First-principles data

- magnesium at the Σ5 (210)[001] symmetric tilt grain boundary in bcc tungsten, one solute atom per 0.90 nm²: RPBE (remark: the same calculation in r2SCAN missed its lab check) segregation energy from a substitutional site in bulk W (negative if bound) (most stable site) -0.80 eV